DFT-r2SCAN gives anti-post-perovskite V3PN a rigidity modulus of 120 GPa and an E-modulus of 311 GPa.

DFT-PBEsol predicts that Sc5Mo2 in #139 has a rigidity modulus of 40 GPa and an E-modulus of 102 GPa.

DFT-r2SCAN gives LaMg2Pd in #63 a rigidity modulus of 25 GPa and an E-modulus of 66 GPa.

DFT-r2SCAN predicts that Co4Si in #2 has a rigidity modulus of 69 GPa and an E-modulus of 186 GPa.

DFT-r2SCAN gives RhCuGa2 in Cmme a rigidity modulus of 81 GPa and an E-modulus of 209 GPa.

DFT-r2SCAN predicts that CaAgPb in #187 has a rigidity modulus of 28 GPa and an E-modulus of 70 GPa.

DFT-r2SCAN predicts that Ca3Ni4Si4 in #217 has a rigidity modulus of 55 GPa and an E-modulus of 140 GPa.

DFT-r2SCAN gives Co2MnGe in #123 a rigidity modulus of 104 GPa and an E-modulus of 267 GPa.

r2SCAN+U gives Cu8HgMn7O16 in #2 a rigidity modulus of 38 GPa and an E-modulus of 104 GPa.

DFT-r2SCAN gives LiCu3 in #139 a rigidity modulus of 43 GPa and an E-modulus of 114 GPa.

DFT-r2SCAN predicts that Ti4NbN5 in #87 has a rigidity modulus of 191 GPa and an E-modulus of 474 GPa.

DFT-r2SCAN predicts that Pt7Sn8OsS8 in #1 has a rigidity modulus of 61 GPa and an E-modulus of 158 GPa.

DFT-r2SCAN gives TiMoRe2 in Fm-3m a rigidity modulus of 147 GPa and an E-modulus of 377 GPa.

r2SCAN+U+rVV10 predicts that Ni7RhO16 in P-3m1 has a rigidity modulus of 51 GPa and an E-modulus of 127 GPa.

DFT-r2SCAN gives Nb8Rh23Bi in #123 a rigidity modulus of 139 GPa and an E-modulus of 354 GPa.

r2SCAN+rVV10 gives Rh3TlPbS2 in #166 a rigidity modulus of 49 GPa and an E-modulus of 128 GPa.